Simulation summary

Q: What does PBEsol+SOC give for an atomically thin sheet of Sn₂NiF₆ (space group P3̄) (number of layers: 1)?
A: The ionization energy is 6.5 eV.

Task: estimate the PBEsol result for a neutral vacant Mg site in Rb₂MgMnF₆ (space group Fm3̄m) (simulation box of 40 atoms).
Answer: net spin moment of the cell 18 μB and largest spin moment on one atom 4.367 μB